DFT results

Calculations on an In atom (neighbours O at 2.10, 2.12, 2.16, 2.19, 2.22 and 2.39 Å; nearest metal In at 3.21 Å) in amorphous form of InGaZnO4 (pristine structure from quench run 2) with r²SCAN (remark: not checked against measurements; a learned potential made the glass) yield an initial-state indium 1s core-electron binding energy minus its mean value in the film without defects of -0.15 eV.
Calculations on the aqueous reaction CH3COOH + Sn(OH)3(OSn(OH)3) → Sn(OH)3(OC(O)(CH3)) + Sn(OH)4 (undissociated molecules at 1 mol/L in pure water, no explicit solvent) with r2SCAN-D4/SMD//B3LYP-D4 (remark: checked against only a few measurements) yield a G(products) − G(reactants) at 25 °C of 12.4 kJ/mol.
Calculations on a C atom (bonded to O and Cr; one of 2 alike) of intact adsorbed Cr(CO)6 on pristine RuAl(110) (1.00 nm⁻² coverage) with r2SCAN ΔSCF on r2SCAN+rVV10 geometries (remark: not checked against measurements; at best metastable, as a reacted form is lower) yield a binding-energy shift ΔEb of the C 1s photoemission peak after adding the work function of the surface without adsorbates, taking C attached to O and Cr in gas-phase Cr(CO)6 as zero of -3.20 eV, an initial-state part of the C 1s shift (relative to C bonded to O and Cr in gaseous Cr(CO)6, after adding the adsorbate-free surface's work function) of -0.67 eV and a final-state (screening) part of the C 1s shift (relative to C bonded to O and Cr in gaseous Cr(CO)6, after adding the adsorbate-free surface's work function) of -2.53 eV.
With r2SCAN+rVV10, we obtain for H2 adsorbed on a full inhibitor layer of 1,2,4-triazole (bound by triazole + OH* → C2H2N3* + H2O; 3.4 per nm²) on amorphous SiO2 with 4.1 OH per nm² (1.45 nm² cell) (remark: this method missed its lab check on layers' densities and losses; one patch of a glass that a learned potential made; the slab has a lower form) an adsorption energy of the intact molecule, negative when bound of -0.09 eV.